First-principles data

- hafnium silicate (HfSiO4) (I41/amd), substitutional Al impurity at the Si site neighboring a substitutional F impurity at the O site: HSE (remark: Al_Si–F_O(-2) has rearranged away from the named sites; the host may rearrange around Al_Si–F_O(-2)) (0/-2) level relative to the valence band maximum 6.40 eV, (0/-2) level's depth below the conduction band minimum 0.84 eV
- Rb2K2OI2 (I4/mmm), Ba on Rb's site: DD-RSH-CAM (remark: further charges may be stable) (+1/0) level relative to the valence band maximum 3.95 eV, (+1/0) level's depth below the conduction band minimum 0.47 eV
- half-Heusler ZrRhSb, substitutional Te impurity at the Sb site: HSE (remark: further charges may be stable) (+1/0) level relative to the valence band maximum 1.49 eV, (+1/0) level's depth below the conduction band minimum 0.05 eV
- La2As4O9 (P-1), missing O atom, Wyckoff site 2i, x = 0.15, y = 0.6, z = 0.64: HSE (remark: further charges may be stable) (+2/0) level relative to the valence band maximum 2.27 eV, (+2/0) level's depth below the conduction band minimum 2.39 eV, (0/-1) level relative to the valence band maximum 3.65 eV, (0/-1) level's depth below the conduction band minimum 1.01 eV, (-1/-2) level relative to the valence band maximum 3.74 eV, (-1/-2) level's depth below the conduction band minimum 0.92 eV
- BaCu2O2 (I41/amd), missing O atom: r2SCAN with HSE06 band edges (remark: further charges may be stable) (+1/0) level relative to the valence band maximum 0.90 eV, (+1/0) level's depth below the conduction band minimum 1.69 eV
- Y3ScO6 (Ia-3), substitutional Mg impurity at the Sc site: r2SCAN with HSE06 band edges (0/-1) level relative to the valence band maximum 1.01 eV, (0/-1) level's depth below the conduction band minimum 4.35 eV
- gamma-tellurium dioxide, substitutional Fe impurity at the Te site: DD-RSH-CAM (-2/-4) level relative to the valence band maximum 4.63 eV, (-2/-4) level's depth below the conduction band minimum 0.55 eV
- Cd3Se2S (Cc), missing S atom: DD-RSH-CAM (remark: further charges may be stable) (+2/0) level relative to the valence band maximum 1.49 eV, (+2/0) level's depth below the conduction band minimum 0.71 eV
- In2Ti2O7 (C2/m), substitutional Nb impurity at the Ti site: HSE (remark: further charges may be stable) (+1/0) level relative to the valence band maximum 4.25 eV, (+1/0) level's depth below the conduction band minimum 0.61 eV
- YAgSe2 (P212121), missing Y atom: r2SCAN with HSE06 band edges (+1/-2) level relative to the valence band maximum 0.14 eV, (+1/-2) level's depth below the conduction band minimum 1.92 eV
- BiMgVO5 (P21/c), substitutional F impurity at the O site, Wyckoff 4e, x = 0.24, y = 0.03, z = 0.98: r2SCAN with HSE06 band edges (remark: further charges may be stable) (+1/0) level relative to the valence band maximum 3.07 eV, (+1/0) level's depth below the conduction band minimum 1.33 eV
- ErMoO4F (P21/c), Zr on Er's site: HSE (remark: further charges may be stable; 4f levels left out) (+1/0) level relative to the valence band maximum 4.39 eV, (+1/0) level's depth below the conduction band minimum 0.85 eV